DFT results

InP in F4̄3m, Li_i at the 90° In-core Shockley partial, Burgers vector 1/6⟨112⟩, line along ⟨110⟩, glide plane (111), core structure: glide set, with the double-period reconstruction, one defect per 16.7 Å of line | r2SCAN | Li nearest-neighbour distance at the dislocation core (q = +1) 2.49 Å | Löwdin Q(Li), core site, charge state +1 0.75 e | distance r from the core center, most stable site, charge state +1 2.7 Å | excess Voronoi volume, in the undecorated dislocation core, of the lowest-energy site for defect charge +1 -0.1 %
single Pb atom on freestanding 1T-ZrS₂ monolayer with one S vacancy in the top S layer, adsorption from the upper side, 47 sheet atoms per supercell | HSE06+rVV10 on r2SCAN+rVV10 geometries (remark: the spin state depends on the k-mesh) | E_HOMO vs. vacuum level on the side with the atom -5.06 eV | E_LUMO vs. vacuum level on the side with the atom -4.77 eV
In-Ga-Zn oxide (amorphous, 2:3:1 metal atomic ratio), O atom (bonded to 1 Ga and 2 Zn; to 1 In, 1 Ga and 2 Zn without the defect; 3.01 Å from the defect) at interstitial H (charge +1; as a hydroxyl; nearest metals Ga at 2.3 Å, Ga at 2.5 Å, Ga at 2.5 Å, Ga at 2.9 Å and Zn at 3.0 Å) | LAK on r2SCAN geometries (remark: such values missed their lab check; a learned potential made the glass; includes a lasting rearrangement of the glass; the sign means little, as η is near 1) | C_Q (e²qQ/h) of ¹⁷O -2.89 MHz
3C-SiC:Cd (F-43m, [Cd] = 1.5×10²¹ cm⁻³, 3.12% of Si sites), periodic neutral impurities, r2SCAN lattice of the undoped host, spin-orbit coupling neglected | LAK on r2SCAN geometries (remark: not checked against measurements) | CBM energy of the doped crystal relative to the pristine CBM, after alignment at the host cores 0.164 eV | retained spectral weight at the conduction band minimum (CBM) 93 % | Cd character of the CBM 3.6 % | CBM exchange splitting ΔEex (minority − majority) 0.008 eV
hexagonal La₂O₃ in P3̄m1, Co(La) defect, total magnetic moment 5 μB for q = +1 and 4 μB for q = 0 | DD-r2SCAN | ε(0/+) − Ev 1.38 eV | Ec − ε(0/+) 4.65 eV
chlorinated rutile TiO2(110), with 2.6 terminal Cl and 2.6 bridging Cl per nm², surface Ti atom (bonded to 5 O, and to O of the adsorbate; 2.5 Å below the adsorbate-free surface's top heavy atom) beside intact adsorbed HCOOH, coverage 0.87 × 10¹⁴ cm⁻² | r2SCAN ΔSCF on r2SCAN+rVV10 geometries (remark: its lab check passed, but had no case like this; its calibration, in a metal, may not carry over; less sure, as electrons probably drifted into a level that the hole pulls down; less sure for a transition metal in a compound) | EB(Ti 2p3/2) (adsorbate-free surface E_vac = 0, calibrated to one experimental line) 464.52 eV
MoF₆(ads) → MoF₅(ads) + F(ads) on Mo₃Si(110) (Si termination, H precoverage 14.8 nm⁻²), surface cell area 1.35 nm² | RPBE//rev-vdW-DF2 (remark: any barrier to entering the layer is left out) | transition-state energy relative to the gas-phase reactant -0.71 eV
As vacancy in the interface region of Al₂O₃ on As-terminated In₀.₅Ga₀.₅As(001), 1.1 Å into the In0.5Ga0.5As from interface 1, the upper As-terminated (001) face of In0.5Ga0.5As against Al2O3, at a site bonded to 1 Al + 1 Ga + 1 In, Fermi level at the VBM of In0.5Ga0.5As, against grey As | HSE06 (remark: one site in one model; not converged with the cell's size; not checked against measurements) | formation energy of the +3 charge state 0.29 eV | formation energy of the +2 charge state 0.83 eV | formation energy of the +1 charge state 0.63 eV